Computed values

Within SevenNet-l3i5 (machine-learned potential), a calcium fluorotitanate(100) slab [C2/m] (12.3-Å-thick slab) is found to have a surface energy of 0.32 J/m².

A tantalum substitutional on lutetium (Ta_Lu) in zircon-type lutetium vanadate (1 of 6 replaced) was studied in r²SCAN (remark: doubtful), where its largest spin moment on one atom equals 0.648 μB.

an InTeS(100) slab [Cmcm] (7.8-Å-thick slab) was studied in GGA-PBEsol, where its mean distance to the nearest neighbour equals 2.649 Å, its distance between the film's outermost nuclei equals 6.165 Å and its shortest distance between two atoms equals 2.505 Å.

CdHg6Te7 [Cm] was studied in MN15, where its theoretical widest gap near the Fermi level equals 0.949 eV and its theoretical gap between filled and empty levels equals 0.949 eV.

Within r²SCAN+D3(BJ), a neutral hydrogen interstitial (H_i) in HfMoAs [P31m] (27-atom supercell) is found to have a density of states within about 0.4 eV of the Fermi level of 0.315 states/eV per atom.

a ZrCd(100) slab [P4/nmm] (9.2-Å-thick slab) was studied in r²SCAN, where its work function equals 3.46 eV.

IrPtTe6 [R-3] was studied in r²SCAN, where its density of states within about 0.2 eV of the Fermi level equals 0.370 states/eV per atom.

Within GGA-PBEsol, an aluminum substitutional on nickel (Al_Ni) (site 2 of 5) in Mn2CoPtNi8 [P2/m] (6.25% Al doping) is found to have a density of states within about 0.4 eV of the Fermi level of 1.318 states/eV per atom, a spin polarisation near the Fermi level of -6.39 %, a net spin moment of the cell of 21.63 μB and a largest spin moment on one atom of 2.981 μB.